We ran r2SCAN+rVV10 on the Cu(111) surface carrying 18.2 adsorbed bromine atoms per nm², with no termination before adsorption (simulation cell with a 0.66 nm² cross-section parallel to the surface) (remark: a lower structure may exist; a rebuilt layer, which a real surface needn't reach; from a provisional projection) and found that its mean ICOHP per Br–Cu bond, added Br with 3 Cu neighbours is -1.30 eV and its average Br–Cu ICOBI of added Br atoms coordinated to 3 Cu is 0.19.